DFT results

Calculations on the (11-20) surface of CsPbBiCl6 (P312) (3.7 Å film) with HSE06 yield a mean nearest-neighbor separation of 2.678 angstrom, an extent of the slab's atomic coordinates along the surface normal of 3.521 angstrom and a min. internuclear distance of 2.574 angstrom.

Calculations on a (100)-oriented BiPbO2F surface (P2_1/m, #11) (12.3 Å film) with HSE06 yield a mean nearest-neighbor separation of 2.245 angstrom, an extent of the slab's atomic coordinates along the surface normal of 10.61 angstrom and a min. internuclear distance of 2.186 angstrom.

Calculations on a (100)-oriented Ga2Nb3Ti surface (Cmmm, #65) (10.7 Å film) with PBEsol yield a mean nearest-neighbor separation of 2.711 angstrom, an extent of the slab's atomic coordinates along the surface normal of 9.027 angstrom and a min. internuclear distance of 2.619 angstrom.

Calculations on a (001)-oriented InTa4 surface (I4/m, #87) (3.5 Å film) with r2SCAN yield a mean nearest-neighbor separation of 2.703 angstrom, an extent of the slab's atomic coordinates along the surface normal of 1.622 angstrom and a min. internuclear distance of 2.645 angstrom.